Simulation summary

At the r2SCAN+rVV10 level, C10H26Cl2MgN6O8 in P-1 shows a mean Bader basin volume (N) of 13.8 Å³, a mean Bader basin volume (H) of 3.8 Å³, a mean Bader basin volume (Mg) of 4.5 Å³, a mean Bader basin volume (C) of 7.8 Å³, a mean Bader basin volume (O) of 17.9 Å³ and a mean Bader basin volume (Cl) of 34.3 Å³. According to r2SCAN, ZrRhSn in P-62m has a shear modulus of 61.1 GPa, a Young's modulus of 162 GPa, a Poisson ratio of 0.33, a density of 9.11 g/cm³, a hydrostatic bulk modulus of 155 GPa and a universal anisotropy index of 0.35.